First-principles data

compound & case & method & remark & ¹⁷O quadrupolar coupling constant C_Q [MHz] \\
\hline
a-InGaZnO$_4$ (cooling rate 3 K/ps) & O atom (bonded to 1 In and 3 Zn; 3.44 Å from the defect) at interstitial H (charge -1; as a hydroxyl; nearest metals Ga at 2.4 Å, In at 2.4 Å, Zn at 2.4 Å, In at 2.7 Å and Ga at 3.4 Å) & HSE06 on r2SCAN geometries & such values missed their lab check; a learned potential made the glass; metals trap two of the electrons, and in HSE06 such forms are almost never as stable as charge +1; includes a lasting rearrangement of the glass & 2.46 \\